{"compound": "dimorphite (As4S3)", "space_group": "Pnma", "method": "r2SCAN+D4", "shear modulus μ [GPa]": 6, "elastic modulus (E) [GPa]": 15}
{"compound": "InCs₄I₅(210)", "space_group": "I4, #79", "method": "r2SCAN+rVV10", "surface energy [J m-2]": 0.19}
{"compound": "Fe6Ga", "space_group": "R-3m", "system": "(0001) surface", "method": "DFT-r2SCAN", "surface energy [J m-2]": 2.24}
{"compound": "IrLaO₅", "space_group": "P1̄, #2", "method": "DFT-r2SCAN", "V/N [Å3/atom]": 14.7}
{"compound": "NiTiB₃", "space_group": "Cmcm, #63", "method": "DFT-r2SCAN", "V/N [Å3/atom]": 8.3}
{"compound": "Ir₂CrTiB₂", "space_group": "P6̄2m, #189", "method": "DFT-r2SCAN", "theoretical density [g/cm^3]": 12.40, "E_compound − E_competing phases [meV atom⁻¹]": 44, "cohesion energy [eV/atom]": 6.44, "electronic density of states at the Fermi level N(E_F) [per eV per atom]": 0.30}
{"compound": "Mn3FeAl4", "space_group": "P4/mmm", "method": "DFT-r2SCAN", "formation energy [eV/atom]": -0.29}
{"compound": "SrSi₇N₁₀", "space_group": "Pc, #7", "method": "DFT-HSE06", "theoretical direct gap E_g^dir [eV]": 5.58, "theoretical electronic band gap E_g with SOC included [eV]": 5.35}
{"compound": "Zn2Ge2As3P", "space_group": "C2", "method": "DFT-r2SCAN", "shear modulus μ [GPa]": 47, "elastic modulus (E) [GPa]": 115}
{"compound": "ZnBeGe₂As₄", "space_group": "I4̄, #82", "method": "DFT-r2SCAN", "theoretical density [g/cm^3]": 5.10, "E_compound − E_competing phases [meV atom⁻¹]": 9}
{"compound": "barium hydride bromide (BaHBr)", "space_group": "P4/nmm, #129", "method": "diffusion Monte Carlo on cohesion (with LDA's fixed nodes, against r2SCAN)", "DMC correction to E_coh [eV/atom]": 0.06}
{"compound": "scandium niobate (ScNbO₄)", "space_group": "I4₁/a, #88", "method": "DFT-r2SCAN", "formation energy [eV/atom]": -3.33}